{"formula": "In2AlGaS2Se2", "sg": "Pm, #6", "xc": "PBE+D3(BJ)", "hole mass (harmonic mean over directions) [m_e]": 0.300, "energy of mixing from InGaSSe and InAlSSe in the Pm structure [meV/atom]": -10.47}
{"formula": "Zn2SeS", "sg": "P3m1, #156", "case": "Mg substitutional on Zn (MgZn) (next to 3 S and 1 Se), 1 of 16 replaced", "xc": "r2SCAN+rVV10", "calculated widest gap near the Fermi level [eV]": 2.062, "calculated gap between filled and empty levels [eV]": 2.062}